Task: estimate the r²SCAN result for NbPd3Te (001) in #47 (remark: on the second side of (001), next to Te).
Answer: r2SCAN H2S* dissociation barrier 1.75 eV, Ea(H2S(g) dissociative adsorption, r2SCAN) 1.64 eV, EFS(H2S dissociation, adjacent fragments, r²SCAN) 1.53 eV and r2SCAN saddle-point energy for H2S dissociation 1.64 eV

Q: What does r²SCAN give for Pd3AsS5 (001) in #14 (remark: on (001), S next to Pd, H to As)?
A: The r2SCAN H2S* dissociation barrier is 0.69 eV, the Ea(H2S(g) dissociative adsorption, r2SCAN) is 0.52 eV, the EFS(H2S dissociation, adjacent fragments, r²SCAN) is 0.49 eV and the r2SCAN saddle-point energy for H2S dissociation is 0.52 eV.

Q: What does r²SCAN give for Pd4VMo7N6 (0001) in #187 (remark: on the first side of (0001), next to Pd)?
A: The r2SCAN H2S* dissociation barrier is 0.25 eV, the r2SCAN saddle-point energy for H2S dissociation is -0.3 eV and the EFS(H2S dissociation, adjacent fragments, r²SCAN) is -1.14 eV.

Task: estimate the r²SCAN result for Mg5RhPd5Pb (001) in #47 (remark: on (001), next to Pd).
Answer: r2SCAN H2S* dissociation barrier 0.31 eV, Ea(H2S(g) dissociative adsorption, r2SCAN) 0.10 eV, EFS(H2S dissociation, adjacent fragments, r²SCAN) -0.16 eV and r2SCAN saddle-point energy for H2S dissociation 0.1 eV